Calculated properties

r²SCAN+rVV10 with HSE06 band edges predicts that a film of Te2O5(100) (P2_1) on YCuS2(001) (Pnma) has a VBO (Te2O5 − YCuS2) of -2.10 eV and a CBO (Te2O5 − YCuS2) of -1.42 eV.

HSE06 + SOC predicts that a GaSb/In0.3125Al0.1875Ga0.5As0.75Sb0.25 heterostructure, (001) orientation, at the in-plane lattice constant of GaSb has a CBO (In0.3125Al0.1875Ga0.5As0.75Sb0.25 − GaSb) of -0.495 eV, a VBO (GaSb − In0.3125Al0.1875Ga0.5As0.75Sb0.25) of 0.281 eV, a calculated bandgap of GaSb of 0.589 eV and a calculated bandgap of In0.3125Al0.1875Ga0.5As0.75Sb0.25 of 0.375 eV.

r²SCAN+rVV10 gives a film of Na(110) (Im-3m) on KErS2(0001) (R-3m), coincidence cell 4 (remark: this method failed a lab check: work of separation) a separation work of 0.379 J m-2.

r²SCAN+rVV10 gives Fm-3m PbSe(100) on F-43m InP(100), fit 2 a separation work of 0.838 J m-2, a smallest cross-interface atomic separation of 2.89 angstrom and an interface dipole of -0.240 eV.